First-principles data

We ran DFT-r2SCAN on Sb substituting for Te (next to 3 Ba, 2 Ca and 1 Sr) in Ba2SrCaTe4 (P2/m) (1 in 16) (remark: doubtful) and found that its maximum spin magnetic moment on a single atom is 0.521 μB.